DFT results

crystal & system & theory & remark & result \\
\hline
bond-breaking step that turns adsorbed PF2 into adsorbed PF plus fluorine adatom on Al/Ni-terminated NiAl(110) & - & r2SCAN+rVV10//rev-vdW-DF2 & the same calculation in rev-vdW-DF2 missed its lab check & forward barrier Ea,fwd, referenced to the adsorbed reactant 0.10 eV \\
the reaction CH3C(O)CHC(O)CHO* → CH3C(O)CHC(O)CO* + H* on Cu(111) & - & r2SCAN+rVV10//rev-vdW-DF2 & the same calculation in rev-vdW-DF2 missed its lab check & forward barrier Ea,fwd, referenced to the adsorbed reactant 1.02 eV \\
MoSi2(10-11) surface reaction C2H2* → CHC* + H* (hexagonal crystal structure, Si-terminated slab) & - & RPBE//rev-vdW-DF2 & - & forward barrier Ea,fwd, referenced to the adsorbed reactant 1.62 eV; apparent activation barrier, referenced to the gas-phase reactant -0.45 eV \\
CH3C(CH2)(CH3)N* → CH3C(CH2)CH3* + N* on the Si-terminated Mo3Si(110) surface & - & r2SCAN+rVV10//rev-vdW-DF2 & the same calculation in rev-vdW-DF2 missed its lab check & forward barrier Ea,fwd, referenced to the adsorbed reactant 1.17 eV \\
CCCH2CH(O)O* dissociation to CCCHCH(O)O* + H* at the (110) surface of tungsten & - & RPBE//rev-vdW-DF2 & - & forward barrier Ea,fwd, referenced to the adsorbed reactant 1.17 eV \\
the reaction MoOCl4* → MoOCl3* + Cl* on Mo(110) precovered with 10.7 O per nm² & 1.12 nm² cell & RPBE//rev-vdW-DF2 & the layer rearranges into a higher form than its reference, and a lower one may exist; a pose with a barely broken bond is lower; an adsorbed state may be short-lived; it may split as it lands; the layer has a lower arrangement that the search missed; the barrier may be far too high, as the path may not begin at the reactant's lowest pose; a lower path, on which other bonds change too, may exist & forward barrier Ea,fwd, referenced to the adsorbed reactant 0.47 eV \\
bond-breaking step that turns adsorbed Sc(C2H5)Br2 into adsorbed Sc(C2H4)Br2 plus hydrogen adatom on Al/Sc-terminated Al3Sc(111) & - & rev-vdW-DF2 & this method missed its lab check; the barrier may be too low, as DFT didn't follow the whole path & forward barrier Ea,fwd, referenced to the adsorbed reactant 0.78 eV \\
the reaction (CH3)3CNH2* → CH3C(CH2)(CH3)NH2* + H* on Ir(111) precovered with 11.6 F per nm² & 1.03 nm² cell & r2SCAN+rVV10//rev-vdW-DF2 & the same calculation in rev-vdW-DF2 missed its lab check on clean surfaces' barriers & forward barrier Ea,fwd, referenced to the adsorbed reactant 0.44 eV; ΔEa,app (covered − clean), with gas-phase reference states -2.28 eV \\
bond-breaking step that turns adsorbed SiF3 into adsorbed SiF2 plus fluorine adatom on Ni/Si-terminated NiSi(111) & - & r2SCAN+rVV10//rev-vdW-DF2 & the same calculation in rev-vdW-DF2 missed its lab check & forward barrier Ea,fwd, referenced to the adsorbed reactant 0.62 eV \\
Al(CH3)2Cl2* → Al(CH3)2Cl* + Cl* on the Al-terminated Al3Ti(110) surface & - & r2SCAN+rVV10//rev-vdW-DF2 & the same calculation in rev-vdW-DF2 missed its lab check; the saddle is mainly another motion than the bond's breaking & forward barrier Ea,fwd, referenced to the adsorbed reactant 0.51 eV \\
H2* dissociation to 2 H* on Rh(111) pre-covered with 13.9 H atoms/nm² & slab cell with a surface area of 1.01 nm² & optB88-vdW//rev-vdW-DF2 & the same calculation in rev-vdW-DF2 missed its lab check on clean surfaces' barriers; the saddle is mainly another motion than the bond's breaking & forward barrier Ea,fwd, referenced to the adsorbed reactant 0.00 eV; reverse reaction barrier with respect to separately adsorbed products 0.71 eV; apparent activation barrier, referenced to the gas-phase reactant -0.10 eV; ΔEa,app (covered − clean), with gas-phase reference states 0.25 eV \\
elementary step SiBr2CH3* + * → CH3* + SiBr2* on Si-terminated NbSi2(10-12) & - & RPBE//rev-vdW-DF2 & - & forward barrier Ea,fwd, referenced to the adsorbed reactant 1.03 eV \\